PBE predicts that Ge1 N2 Zn1 (R-3m, No. 166) ((0001) in-plane biaxial strain of +1.2%) has a reciprocal of the direction-averaged inverse hole effective mass of 0.643 m_0, an E_strained − E_unstrained of 4.145 meV atom⁻¹ and a mean biaxial stress (tension positive) of 5.261 GPa.